Computed values

OH-terminated amorphous SiO2 (4.1 OH nm⁻²), reaction [CHO2]* + MoCl5 → Cl* + [CHO2]MoCl4 at a full inhibitor layer of HCOOH (bound by HCOOH + OH* → CHO2* + H2O; 4.1 per nm²), 1.45 nm² surface unit cell / r2SCAN+rVV10 (remark: not checked against measurements; one patch of a glass that a learned potential made; the slab has a lower form) / energy of the adsorbed products relative to the separated reactants -0.51 eV / reaction energy to the fully separated products, referenced to the separated reactants 0.06 eV
low-density amorphous InGaZnO4 (5.53 g/cm³), Ga atom (neighbours O at 1.91, 1.92, 1.95, 1.97 and 1.99 Å; nearest metal In at 3.09 Å), quenched structure 2, no defects / r2SCAN (remark: not checked against measurements; a learned potential made the glass) / Ga 1s binding energy shift in the initial-state approximation, relative to the Ga mean in the pristine film 0.07 eV
Si(111) covered by 1 ML H (one per top Si atom), etch step Cl(g) → Cl (on the site's own Si), with the surface's Si-Si (the named bond) parted (the first reaction of Cl• near the Si-Si back bond of (*Si)2SiCl2; once the site has reacted with 1 HCl), surface unit cell of 1.15 nm² / RPBE//r2SCAN+rVV10 (remark: r2SCAN+rVV10 missed its lab check on barriers; a barrierless path may exist; another bond may react more easily; its electronic state is in doubt; semilocal DFT tends to lower or remove radicals' barriers; the etchant has already bound at the start; the path was followed in a higher electronic state; the saddle may be that of another motion; without the halogen atom's spin-orbit coupling) / energy of the TS referenced to the separated reactants -0.75 eV
bare Ru(0001), reaction [C6H13S]* + Ru(tmm)(CO)3 → [C6H13S]Ru(tmm)(CO)2* + CO (Ru(tmm)(CO)3 = tricarbonyl(trimethylenemethane)ruthenium) at a full inhibitor layer of hexanethiol (bound by HexSH → C6H13S* + ½ H2; 5.7 per nm²), 1.57 nm² cell, gas at 10 Pa / transition-state theory on r2SCAN+rVV10 (remark: not checked against measurements; a higher saddle may lie on the way; a spectator ligand has slipped on or left its metal; from a constrained structure, not a true saddle; with estimated vibrations) / log10 of the reverse rate constant in s⁻¹ at 250 °C 0.1